Computed values

When Sn-substituted perovskite BaTiO₃ (3 Sn on Ti sites per 8 formula units) (Cm (No. 8), single SQS cell at zero stress, a ≤ b ≤ c in the pseudocubic setting) is calculated with DFT-PBEsol (remark: not checked against measurements), the unit-cell edge length a is 4.022 Å, the b lattice parameter is 4.054 Å, the cell length c is 4.054 Å, the formula unit volume V_fu is 66.10 Å3, the average cation–anion–cation bond angle between linked octahedra is 174.9 ° and the maximum deviation of the cell angles from 90° is 0.2 °.